Simulation summary

Q: What does DFT-HSE06 give for K3O9Pu2Y (#164)?
A: The theoretical direct band gap is 2.83 eV.

Task: estimate the DFT-r2SCAN result for B3K2O8Sb (#14).
Answer: effective electron mass at 17° to the a direction 0.63 m_e, electron effective mass along [010] 0.77 m_e and electron effective mass m_e* at 17° from the (001) normal 0.86 m_e

Q: What does r2SCAN+rVV10 give for BeH3P (#5)?
A: The hole DOS effective mass is 2.4 m_e, the effective density of states in the valence band at 300 K is 9.1e+19 cm⁻³ and the splitting of the top two valence bands is 1.35 eV.

Task: estimate the DFT-r2SCAN result for 193Ir Mössbauer spectroscopy of Al2CrCuIr2Zr2 (#115).
Answer: average isomer shift relative to Ir metal 0.97 mm/s